Calculated properties

With r2SCAN+U+rVV10, we obtain for CoSbO3 in #57 a magnetic moment per atom of 0.00 μB/atom.